Computed values

ferroelectric o-phase (Pca21) Hf0.5Zr0.5O2 (001) layer between two grounded W (110) contacts, 8 cation planes thick, ordered alloy, bcc W strained to fit the film, single domain, polarization counted from cubic fluorite, with Sn in place of all the outermost cations at its top interface, polarized away from the top interface, planes counted from the interface that the polarization points away from / r2SCAN+rVV10 (remark: not checked against measurements; an interface reacted) / DOS at the Fermi level in cation layer 1 0.081 per eV per cation / DOS at the Fermi level in cation layer 2 0.0067 per eV per cation / DOS at the Fermi level in cation layer 3 0.00063 per eV per cation / DOS at the Fermi level in cation layer 4 5.9e-05 per eV per cation / DOS at the Fermi level in cation layer 5 5.2e-05 per eV per cation / DOS at the Fermi level in cation layer 6 0.00057 per eV per cation
a shorted capacitor of polar (Pca21) ZrO2 (001) on Ti-ended TiN(111) and under Mo(110), 8 cation planes thick, rock-salt TiN and bcc Mo strained to fit the film, abrupt single-domain model, polarization counted from cubic fluorite, polarized toward the top interface, planes counted from the interface that the polarization points away from / r2SCAN+rVV10 (remark: not checked against measurements) / DOS at the Fermi level in cation layer 1 0.22 per eV per cation / DOS at the Fermi level in cation layer 2 0.013 per eV per cation / DOS at the Fermi level in cation layer 3 0.0012 per eV per cation / DOS at the Fermi level in cation layer 4 0.00011 per eV per cation / DOS at the Fermi level in cation layer 5 5.8e-05 per eV per cation / DOS at the Fermi level in cation layer 6 0.00060 per eV per cation
a shorted capacitor of polar (Pca21) Hf0.5Zr0.5O2 (001) between O-ended IrO2(100) electrodes, 8 cation planes thick, ordered alloy, rutile IrO2 strained to fit the film, abrupt single-domain model, polarization counted from cubic fluorite, with 1 O removed for each outermost cation at its top interface, polarized away from the top interface, planes counted from the interface that the polarization points away from / r2SCAN+rVV10 (remark: not checked against measurements; an electrode reconstructed) / DOS at the Fermi level in cation layer 1 0.073 per eV per cation / DOS at the Fermi level in cation layer 2 0.0043 per eV per cation / DOS at the Fermi level in cation layer 3 0.00030 per eV per cation / DOS at the Fermi level in cation layer 4 2.1e-05 per eV per cation / DOS at the Fermi level in cation layer 5 1.4e-05 per eV per cation / DOS at the Fermi level in cation layer 6 0.00016 per eV per cation
(100) slab of the tetragonal P42/nmc polymorph of Hf0.5Zr0.5O2 between short-circuited Ir(110) capacitor plates, 8 cation planes thick, ordered alloy, clamped to the polar phase's lattice, pseudocubic indices, fourfold axis in the plane along the polar phase's long axis, fcc Ir strained to fit the film, abrupt single-domain model, planes counted from an interface, mean of both sides / r2SCAN+rVV10 (remark: not checked against measurements) / DOS at the Fermi level in cation layer 1 0.0685 per eV per cation / DOS at the Fermi level in cation layer 2 0.0031 per eV per cation / DOS at the Fermi level in cation layer 3 0.00024 per eV per cation / DOS at the Fermi level in cation layer 4 1.95e-05 per eV per cation